{"compound": "CuSeCl", "space_group": "Cmce, orthorhombic", "method": "r2SCAN+rVV10", "electron band mass [m₀]": 0.56}
{"compound": "Cs2TaI6", "space_group": "Fm-3m, cubic", "method": "r2SCAN+rVV10", "electron band mass [m₀]": 1.50}